When the Mn–Au complex (Mnᵢ–Au_Si) in c-Si (charge +1, spin 3/2, about C3v symmetry) is calculated with r2SCAN on HSE06 geometries (remark: may be spin-contaminated; sensitive to the k-mesh), the total net spin on gold atoms is -0.21 electrons, the total net spin on manganese atoms is 3.73 electrons and the total net spin on silicon atoms is -0.53 electrons.
We ran r2SCAN on HSE06 geometries on Au replacing Hf (AuHf) in ordered Hf₀.₅Zr₀.₅O₂ (Pc) (polar orthorhombic phase, Hf and Zr in alternate (001) planes, charge 0, spin 1/2, about C1 symmetry) and found that its total net spin on gold atoms is 0.34 electrons, its total net spin on hafnium atoms is 0.00 electrons, its total net spin on oxygen atoms is 0.66 electrons and its total net spin on zirconium atoms is 0.00 electrons.